formula	symmetry	functional	remark	PbWO4–PbMoO4 mixing energy (I41/a endmembers as reference) [meV per atom]
Pb2MoWO8	I-4, tetragonal	PBE	doubtful: it includes the strain energy of another functional's geometry	0.133